{"compound": "TaW3S6Te2", "space_group": "P3m1", "system": "Sb substituting for Te (next to 3 W), 25% Sb", "method": "r²SCAN", "remark": "doubtful", "mean density of states in a window of roughly ±0.4 eV centred on EF [states/eV per atom]": 0.293}